Simulation summary

| compound | system | method | remark | result |
|---|---|---|---|---|
| amorphous Si3N4 with 4.3 NH2 and 4.3 NH per nm² | reaction N-H* + PCl3 → N-PCl2* + HCl, 1.16 nm² cell, gas at 10 Pa | transition-state theory on HSE06-D3(BJ)//r²SCAN+rVV10 | r2SCAN+rVV10 missed its lab check on sticking probabilities; its edge-sharing tetrahedra may be unusually reactive; one patch of a glass that a learned potential made; the slab has a lower form | log10 of the reaction probability per collision (250 °C) -0.2 |
| clean (100) surface of TiN | reaction Mo(C6H6)2 → C12H11Mo* + H* (by C-H scission, on the surface's metal atoms) at a full inhibitor layer of bis(dimethylamino)dimethylsilane (bound by SiMe2(NMe2)2 → SiC4H12N* + C2H6N*; 1.1 per nm²), less one molecule per cell,, 10 Pa gas pressure, 1.78 nm² cell | transition-state theory on rev-vdW-DF2//r²SCAN+rVV10 | not checked against measurements; a structure isn't fully relaxed; its electronic state is in doubt; with estimated vibrations | log10 of the reaction probability per collision (250 °C) -11.5 |
| the gas-phase reaction RuO4 + SiH3OH → RuO3(OSiH3)(OH) | second reactant: a molecular model of a lone silanol, in its smallest model; surface modeled: silica | transition-state theory with Eckart tunneling on ωB97M-V//ωB97X-D3(BJ) | not checked against measurements | log10 of the reaction probability per collision (100 °C, high-pressure limit) -21.3; log10 of the reaction probability per collision (200 °C, high-pressure limit) -17.8; log10 of the reaction probability per collision (300 °C, high-pressure limit) -15.5; log10 of the reaction probability per collision (400 °C, high-pressure limit) -13.9 |
| bare tungsten(110) | reaction HfCpCl3 → Hf(C5H5)Cl2* + Cl* (HfCpCl3 = trichloro(cyclopentadienyl)hafnium), 10 Pa gas pressure, 1.13 nm² cell | transition-state theory on optB88-vdW//r²SCAN+rVV10 | r2SCAN+rVV10 missed its lab check on sticking probabilities; an upper limit; no saddle was found | log10 of the reaction probability per collision (250 °C) 0.0 |